The reaction Ru(chd)(CO)2* + H2 → Ru(chd)(CO)2(H2) (which leaves the surface) on amorphous SiO2 with 4.1 OH per nm², carrying the product of Ru(chd)(CO)3 → Ru(chd)(CO)2* + CO (1.45 nm² supercell, gas pressure 10 Pa) was studied in transition-state theory on ωB97M-V//r2SCAN+rVV10 (remark: not checked against measurements; a higher saddle may lie on the way; one patch of a glass that a learned potential made; the precursor's own reaction is doubtful; the slab has a lower form), where its Arrhenius activation energy referenced to the adsorbed state at 250 °C equals 0.22 eV, its log10 of the rate constant from the adsorbed state in s⁻¹ at 250 °C equals 9.5, its decadic logarithm of the reverse reaction rate constant, k in s⁻¹, at 250 °C equals 9.3 and its log10 of the reaction probability at 250 °C equals -3.0.